DFT results

Zn2CdS3 (Cmc21), (100) surface, 17.8 Å film
functional: GGA-PBEsol
ionization energy: 6.2 eV

CsRb3Cl4 (Im-3m)
functional: vdW-DF-cx
shear modulus (VRH average): 14.41 GPa
modulus of elasticity (Hill average): 36.11 GPa
largest normal-mode wavenumber at the simulation cell's Brillouin-zone center: 154.8 cm^-1
enthalpy of mixing ΔH_mix from the Pm-3m end members RbCl and CsCl: 8.239 meV per atom
Poisson's ratio (Hill): 0.253
polycrystalline P-wave velocity: 3.443 km s⁻¹

NbVO5 (P1), neutral O vacancy (Vac_O) (next to 2 Nb and 1 V), 28-atom cell, from the pure elements
functional: revPBE
remark: doubtful: it includes the strain energy of another functional's geometry
formation energy: 2.6 eV

epsilon-titanium(II) hydride (I4/mmm), (101)-oriented surface, 10.2 Å film
functional: r²SCAN
work function: 4.1 eV

MnBi2Te4 (R-3m), neutral Mn vacancy (V_Mn), under +3% of biaxial strain in the (0001) plane, 28-atom cell, from the pure elements
functional: DFT-LDA
remark: doubtful: it includes the strain energy of another functional's geometry
formation energy: 0.2 eV

rock-salt PbTe (Fm-3m)
functional: GGA-PBE
calculated energy gap: 0.8 eV
experiment: band gap = 0.31 eV (direct)

Ge4SeS3, 2D slab
functional: HSE
ionization energy: 4.6 eV

IrCo3 (Cmc21), (110)-oriented surface, 13.1 Å film
functional: SevenNet-0 (machine-learned potential)
surface energy: 2.2 J m-2

ZrTiSi2 (P21/m), (010)-oriented surface, 7.4 Å film
functional: r²SCAN
remark: doubtful: it includes the strain energy of another functional's geometry
surface energy: 1.9 J m-2

Si3Ge2Sn (P3m1)
functional: GGA-PBEsol
ΔEf: 0.1 eV/atom

KFe2S3 (Cmcm), (110)-oriented surface, 20.0 Å film
functional: GGA-PBEsol
remark: doubtful
nearest-neighbor distance averaged over all atoms: 2.285 Å
film thickness (nucleus to nucleus): 18.61 Å
shortest interatomic distance: 2.090 Å

InAl2P3 (Cmc21), (100)-oriented surface, 6.0 Å film
functional: rev-vdW-DF2
CBM depth below vacuum: 4.5 eV

InGaAs2 (R3m), neutral As vacancy (V_As) (next to 1 Ga and 3 In), 32-atom cell
functional: revPBE
remark: doubtful
total spin moment ms of the cell: 0.203 μ_B
maximum atom-resolved spin moment: 0.032 μ_B

In2NP (R3m), (11-20)-oriented surface, 5.7 Å film
functional: GGA-PBEsol
surface energy: 0.7 J m-2

ZrMoSe2Te2 (Pm), neutral Se on the Te site (Se_Te) (3-fold site), 24-atom cell, from the pure elements
functional: rSCAN
remark: doubtful: it includes the strain energy of another functional's geometry
formation energy: -0.7 eV

hcp elemental rhodium (P63/mmc), (10-11)-oriented surface, 6.2 Å film
functional: optB88-vdW
remark: doubtful: it includes the strain energy of another functional's geometry
surface energy: 2.3 J m-2